DFT results

Q: What does r²SCAN+rVV10 give for Mo(CO)6 adsorbed on NH2/H-terminated Si(100)-(2×1) (one of each per dimer, all NH2 on the same side of the dimer row) (1.18 nm² cell)?
A: The shortest distance from the molecule's O to the surface's Si is 3.03 Å.